First-principles data

r2SCAN+rVV10 predicts that Ni grown pseudomorphically on Ru(0001) (1 monolayer) has an electron work function of 4.52 eV, a shortest interfacial bond length to substrate Ru of 2.53 angstrom, a Bader charge per atom in the first layer of 0.00 e, a magnitude of the Hirshfeld spin population N↑ − N↓ per atom in the top layer of 0.85 μB and a first moment of the top layer's d-projected DOS relative to EF of -1.72 eV.
rev-vdW-DF2//r2SCAN+rVV10 predicts that the Cu(100) surface carrying 11.8 adsorbed iodine atoms per nm², with no termination before adsorption (1.01 nm² surface cell) (remark: a rebuilt layer, which a real surface needn't reach; r2SCAN+rVV10 missed its lab check on level shifts) has an electron work function of 5.80 eV and a change in work function from the unmodified surface of 1.04 eV.
rev-vdW-DF2 predicts that an adlayer of atomic Si on Mo(110) (1.12 nm² cell) has a work function Φ at 8.0 nm⁻² of 5.05 eV, an average Bader charge per adsorbate at a coverage of 8.0 nm⁻² of -0.18 e, a work function Φ at 10.7 nm⁻² of 5.19 eV, an average Bader charge per adsorbate at a coverage of 10.7 nm⁻² of -0.15 e, a work function Φ at 14.3 nm⁻² of 4.97 eV and an average Bader charge per adsorbate at a coverage of 14.3 nm⁻² of -0.12 e.
rev-vdW-DF2 gives CH₃O/IrAl(110), Al/Ir-terminated surface (surface cell area 1.02 nm²) (remark: the surface itself rearranges) a work function Φ at 6.8 nm⁻² of 3.30 eV, an average Bader charge per adsorbate at a coverage of 6.8 nm⁻² of -0.81 e, a work function Φ at 7.8 nm⁻² of 2.99 eV, an average Bader charge per adsorbate at a coverage of 7.8 nm⁻² of -0.81 e, a work function Φ at 8.8 nm⁻² of 3.35 eV and an average Bader charge per adsorbate at a coverage of 8.8 nm⁻² of -0.82 e.
DFT (PBEsol) gives a free-standing 0.48 nm diameter [100] nanowire of Co (Fm-3m) (6 atoms per repeat) (remark: this method missed its lab check on elements' work functions) a Φ of 4.09 eV.
RPBE//r2SCAN+rVV10 predicts that the Pt(111) surface carrying 15.0 adsorbed chlorine atoms per nm², with no termination before adsorption (0.80 nm² surface cell) (remark: a rebuilt layer, which a real surface needn't reach; r2SCAN+rVV10 missed its lab check on level shifts; r2SCAN+rVV10's magnetism here may be an artefact) has an electron work function of 6.77 eV and a change in work function from the unmodified surface of 1.27 eV.
PBEsol on rescaled r2SCAN geometries gives a freestanding 0.64-nm-thick (001)-oriented thin film of titanium silicide TiSi₂ (No. 70) (thickness of 3 atomic layers, top surface covered by an ordered layer of adsorbed nitrogen at 5.1 atoms nm⁻², lattice parameters ordered a < b < c) (remark: this method missed its lab check on elements' work functions) a WF (avg. of top and bottom faces) of 4.08 eV.
r2SCAN+rVV10 gives pseudomorphic Ti on Pt(110) (1 monolayer) (remark: the program warned about an electronic state; the slab's magnetism may be an artefact) an electron work function of 3.36 eV, a shortest interfacial bond length to substrate Pt of 2.54 angstrom, a Bader charge per atom in the first layer of 1.24 e, a magnitude of the Hirshfeld spin population N↑ − N↓ per atom in the top layer of 0.92 μB and a first moment of the top layer's d-projected DOS relative to EF of 0.77 eV.
PBEsol on rescaled r2SCAN geometries gives a freestanding 0.23-nm-thick (112)-oriented thin film of intermetallic Al₃Ti (No. 139) (D022 structure, 1 atomic layer) (remark: this method missed its lab check on elements' work functions) a Φ of 4.23 eV.
RPBE on rescaled r2SCAN geometries predicts that a freestanding 1.98-nm-diameter nanowire oriented along the [110] direction of Al (No. 225) (periodic cell containing 55 atoms) (remark: this method missed its lab check on elements' work functions) has a Φ of 4.04 eV.
RPBE on rescaled r2SCAN geometries predicts that a freestanding 0.67-nm-thick (110)-oriented thin film of Rh (No. 225) (5 monolayers) (remark: this method missed its lab check on elements' work functions) has a Φ of 4.36 eV.
rev-vdW-DF2 predicts that an adlayer of atomic F on Si-terminated ZrSi2(021) (axes c < a < b) (0.92 nm² cell) (remark: the surface itself rearranges; may be far too high, as forms that rebuild the surface were set aside) has a work function Φ at 15.3 nm⁻² of 5.99 eV, an average Bader charge per adsorbate at a coverage of 15.3 nm⁻² of -0.85 e, a work function Φ at 17.5 nm⁻² of 5.92 eV, an average Bader charge per adsorbate at a coverage of 17.5 nm⁻² of -0.84 e, a work function Φ at 18.6 nm⁻² of 6.24 eV and an average Bader charge per adsorbate at a coverage of 18.6 nm⁻² of -0.84 e.